HSE (33% exact exchange) defect and phase energies in mass action run on crystal of ZnTe with arsenic doping of 10^20.2 per cm³, thermally annealed at 500 °C following 1000 °C growth at anion share 0.23 under hydrogen at 10^−1 bar finished: log10 of the solubility per cm³ = 19.80, supersaturation = 0.168 eV
HSE06 hybrid DFT run on Tl2Cd3Br8 (space group No. 166) finished: theoretical band gap = 3.90 eV